DFT results

With HISS, we obtain for vacant O site near the boundary between non-crystalline Al$_{2}$O$_{3}$ and non-crystalline InGa$_{3}$Zn$_{2}$O$_{8}$ (3.1 Å from interface 2 in a-Al$_{2}$O$_{3}$, coordinated by 3 Al) (remark: one site in one model; one charge is only metastable; a lower structure may be missing; the same calculation in HSE06 missed its lab check) a transition level above valence band of amorphous InGa3Zn2O8 (+2/+1) of 5.33 eV and a transition level above valence band of amorphous InGa3Zn2O8 (+2/0) of 4.80 eV.

Calculations on O vacancy with added H near the amorphous HfO$_{2}$/amorphous InGa$_{3}$Zn$_{2}$O$_{8}$ interface (z = 0.2 Å into amorphous HfO$_{2}$, with z = 0 at interface 1) with r2SCAN (remark: one site in one model; one charge is only metastable; the passivant doesn't stay bonded at the defect; its depth differs with its charge; the same calculation in HSE06 missed its lab check) yield a transition level above valence band of amorphous InGa3Zn2O8 (+3/+1) of 2.81 eV.